Simulation summary

MgO, Li substitutional on Mg (Li$_\text{Mg}$), charge 0, spin 1/2, about C4v symmetry, nucleus: Mg with 6 O at 2.06 to 2.14 Å, 2.14 Å from the atom with the most spin, mean of 4 alike | PBEsol on HSE06 geometries (remark: HSE06, which gave the structure, may spread the hole too far; the isotropic part lacks core polarization) | ²⁵Mg isotropic hyperfine coupling constant 1.57 MHz | anisotropic ²⁵Mg hyperfine coupling constant b (A∥ = a + 2b) -0.06 MHz